Task: estimate the r²SCAN result for CaLu$_{2}$O$_{4}$ (space group Fd-3m).
Answer: lattice parameter along the a axis 9.426 Å

Q: What does optPBE-vdW give for the neutral point defect V$_\text{Sc}$ (site 3 of 3) in ordered YSc$_{2.5}$In$_{0.5}$N$_{4}$ (space group C2/m) (32-atom cell, μ$_{i}$ = μ$_{i}$(pure element)) (remark: doubtful: it includes the strain energy of another functional's geometry)?
A: The formation enthalpy is 8.90 eV.